Simulation summary

| crystal | space group | case | method | DOS within ~0.4 eV of E_F [states/eV per atom] |
|---|---|---|---|---|
| La₂CoGa₈ | No. 123 | -2% [100] uniaxial strain | optB88-vdW | 0.422 |